Crystal	Space group	Method	Remark	Result
Co5Si9P	P-1	DFT (r2SCAN)	-	ΔE vs. competing phases 15 meV per atom
AlInMgS4	Imma	r²SCAN+rVV10	-	ΔE vs. competing phases 31 meV per atom
AlF5OW	I4/m	r²SCAN+U	with spin-orbit coupling	ΔE vs. competing phases 43 meV per atom
C5Li	C2/m	DFT (r2SCAN)	-	ΔE vs. competing phases 17 meV per atom
2H-WTe2	P63/mmc	r²SCAN+D4	with spin-orbit coupling	ΔE vs. competing phases 44 meV per atom
Sb2Se3	P21/m	r²SCAN+rVV10	-	ΔE vs. competing phases 23 meV per atom
In2Sc2SeTe3	R3m	DFT (r2SCAN)	with spin-orbit coupling	ΔE vs. competing phases 61 meV per atom
Be2Ir	I4/mmm	DFT (r2SCAN)	-	ΔE vs. competing phases 46 meV per atom; electronic density of states at the Fermi level N(EF) 0.19 per eV per atom